Task: estimate the SevenNet-l3i5 (machine-learned potential) result for Ta4V3 (P6/mmm, no. 191) (remark: without LO-TO splitting).
Answer: highest zone-center phonon frequency 244 cm-1

Q: What does r2SCAN meta-GGA give for In4AlSb3P2 (Cm, no. 8)?
A: The volume is 29.9 Å³/atom.

Task: estimate the GGA-PBEsol result for Mg4SnSb (P4/mmm).
Answer: calculated band gap 0.00 eV

Task: estimate the GGA-PBEsol result for V2Ga3 (C2/m, no. 12).
Answer: lowest optical phonon at the zone centre (negative if imaginary) 116.7 cm⁻¹

Q: What does DFT-LDA give for Fe3MnB2 (Fmm2, no. 42)?
A: The density of states within about 0.4 eV of the Fermi level is 1.097 states/eV per atom, the spin polarisation near the Fermi level is 8.18 % and the largest spin moment on one atom is 1.760 μB.

Task: estimate the WC result for HfSnSe (P4/nmm) (remark: doubtful).
Answer: density of states within about 0.2 eV of the Fermi level 0.262 states/eV per atom

Q: What does HSE06 hybrid DFT give for In2GaAl2N5 (I-4m2, no. 119)?
A: The calculated band gap is 2.17 eV.

Q: What does r²SCAN+D3(BJ)-ATM give for K3Ca2F7 (I4/mmm, no. 139) (remark: without LO-TO splitting)?
A: The highest zone-center phonon frequency is 463 cm-1.

Q: What does WC give for Ti2NbC2Si (P63mc) (remark: doubtful: it includes the strain energy of another functional's geometry)?
A: The formation energy is -0.85 eV/atom.

Task: estimate the HSE06 hybrid DFT result for TaWNiCu (Pmmm) (remark: without LO-TO splitting).
Answer: highest zone-center phonon frequency 234 cm-1

Task: estimate the r2SCAN meta-GGA result for Fe7NiN2 (I4/mmm, no. 139).
Answer: lowest optical phonon at the zone centre (negative if imaginary) 95.94 cm⁻¹

Task: estimate the HSE06 hybrid DFT result for LiNbO3-type lithium metatantalate.
Answer: calculated band gap 4.89 eV
When it is measured, the band gap is 4.7 eV.

Q: What does GGA-PBEsol give for SnO2 (C2/m)?
A: The lowest optical phonon at the zone centre (negative if imaginary) is 113.7 cm⁻¹, the mean electronic relative permittivity is 4.067 and the long-wavelength refractive index (mean over directions) is 2.017.
As measured, SnO2 (P42/mnm) has an electronic permittivity of 4.1 (approximate value). As measured, SnO2 (rutile, P42/mnm) has a refractive index of 2.006.

Q: What does DD-RSH-CAM give for 2H-tungsten(IV) sulfide (+0.75% (0001) biaxial strain)?
A: The calculated band gap is 1.53 eV.
Experiment gives unstrained WS2 (P63/mmc) a band gap of 1.4 eV (bulk, indirect).

Task: estimate the GGA-PBEsol result for Al2B4As3Sb3 (P3m1) (on the lattice of Ga2B4As3Sb3).
Answer: lowest optical phonon at the zone centre (negative if imaginary) 47.86 cm⁻¹

Task: estimate the GGA-PBEsol result for Zr4CO3 (P2/m, no. 10).
Answer: density of states within about 0.2 eV of the Fermi level 0.329 states/eV per atom, shear modulus (Hill average) 131.4 GPa, Young's modulus (Hill average) 329.5 GPa, Poisson's ratio (Hill average) 0.253, longitudinal speed of sound in a polycrystal 7.364 km/s and transverse speed of sound in a polycrystal 4.233 km/s

Q: What does HSE06 hybrid DFT give for LiC2HO2 (P-1) (+1.5% uniaxial strain along [100]) (remark: doubtful: the step to a band edge, which was taken from another method's bands, may not hold here)?
A: The calculated smallest direct gap is 4.695 eV.

Task: estimate the GGA-PBEsol result for In2AlBAs4 (Amm2, no. 38).
Answer: shear modulus (Hill average) 34.78 GPa, Young's modulus (Hill average) 89.42 GPa, Poisson's ratio (Hill average) 0.285, Vickers hardness (empirical estimate) 5.252 GPa, longitudinal speed of sound in a polycrystal 4.735 km/s and transverse speed of sound in a polycrystal 2.595 km/s

Q: What does r2SCAN meta-GGA give for LiGaSeS (I2_12_12_1, no. 24) (+0.75% (001) biaxial strain)?
A: The lowest optical phonon at the zone centre (negative if imaginary) is 91.05 cm⁻¹, the mean electronic relative permittivity is 4.953 and the long-wavelength refractive index (mean over directions) is 2.225.

Q: What does HSE12+SOC give for HfMoC2 (P6_3/mmc, no. 194)?
A: The calculated band gap is 0.00 eV.

Q: What does HSE06 hybrid DFT give for AgAlSe2 (silver aluminium diselenide) (P3m1, no. 156)?
A: The lattice constant a is 3.722 Å, the lattice constant c is 7.146 Å, the density is 5.670 g/cm³, the mean distance to the nearest neighbour is 2.550 Å, the shortest distance from Al to its first shell of neighbours is 2.517 Å and the longest distance from Al to its first shell of neighbours is 2.612 Å.
Experiment gives AgAlSe2 (chalcopyrite, I-42d) a density of 4.99 g/cm³ (298 K).

Task: estimate the r2SCAN meta-GGA result for hexagonal Mn3Ge (P63/mmc) (-1.2% biaxial strain in the (11-20) plane).
Answer: density of states within about 0.2 eV of the Fermi level 0.678 states/eV per atom, spin polarisation near the Fermi level -17.69 %, largest spin moment on one atom 3.490 μB, energy relative to the unstrained cell 1.995 meV/atom and mean in-plane stress, positive in tension -1.787 GPa
In the lab, unstrained Mn3Ge (hexagonal, P63/mmc) shows an ordered moment of 2 μB (for Mn, neutron diffraction).

Task: estimate the HSE06 hybrid DFT result for Ba2LaPt3Sn3 (R32).
Answer: calculated band gap 0.00 eV

Task: estimate the MACE-MPA-0+D3(BJ) (machine-learned potential) result for Be2CdHgTe4 (I-4, no. 82).
Answer: elastic constant C44 31.83 GPa, Poisson's ratio (Hill average) 0.324, longitudinal speed of sound in a polycrystal 3.596 km/s, transverse speed of sound in a polycrystal 1.836 km/s and elastic Debye temperature 202.1 K

Task: estimate the r2SCAN meta-GGA result for LaIrAsO (P4/nmm, no. 129).
Answer: volume 18.2 Å³/atom

Task: estimate the PET-MAD-S 1.6+D3(BJ) (machine-learned potential) result for MgCd2ZnTe4 (Pmm2).
Answer: lowest optical phonon at the zone centre (negative if imaginary) 35.93 cm⁻¹, mean lattice thermal conductivity at 300 K 5.508 W/(m K) and mean lattice thermal conductivity at 300 K with a single isotope of each element 5.635 W/(m K)

Q: What does GGA-PBEsol give for Nb2V2Au3 (P3m1, no. 156) (remark: not the ground state)?
A: The bulk modulus is 170 GPa.

Task: estimate the r2SCAN meta-GGA result for GaAl4P5 (I-4, no. 82) (+1.6% (001) biaxial strain).
Answer: strain normal to the (001) plane -1.549 %

Q: What does HSE06+D3(BJ) give for ZrSn2Te6 (C2/m, no. 12)?
A: The volume is 29.4 Å³/atom.

Q: What does r²SCAN-L give for YCoAl5 (P4/mmm, no. 123)?
A: The volume is 16.9 Å³/atom.

Task: estimate the SevenNet-0 (machine-learned potential) result for HfTaAl2 (Cmmm, no. 65) (remark: doubtful: it relaxed to a cell whose proportions differ from the given one's by over 8%; without LO-TO splitting).
Answer: highest zone-center phonon frequency 312 cm-1

Task: estimate the SevenNet-0 (machine-learned potential) result for SrIn2O4 (strontium indium oxide) (P2_1/m, no. 11).
Answer: formation energy -1.96 eV/atom